Simulation summary

Crystal & System & Functional & Remark & log10 of the Ru(0001)/SiOCH uptake rate ratio at 150 °C & log10 of the Ru(0001)/SiOCH uptake rate ratio at 250 °C & log10 of the Ru(0001)/SiOCH uptake rate ratio at 350 °C \\
\hline
uncovered Ru(0001) compared with a SiOCH surrogate, methylated amorphous SiO$_2$ carrying 2.8 Si-bound CH$_3$ and 1.4 OH per nm² & initial uptake of RuO4 after the inhibitor trimethoxy(propyl)silane (100 Pa; a layer with a one-molecule gap in each cell wherever it stays), precursor pressure at the surface 10 Pa & transition-state theory on optB88-vdW//r2SCAN+rVV10 (no better than guessing on published processes) & r2SCAN+rVV10 missed its lab check on sticking probabilities; first steps on ideal surfaces, not a film's selectivity; one patch of a glass that a learned potential made; the slab may have a lower form; this approach missed its lab check on selectivity; uptake on Ru(0001) may be too high; uptake on SiOCH may be too low & 12.0 & 10.5 & 9.5 \\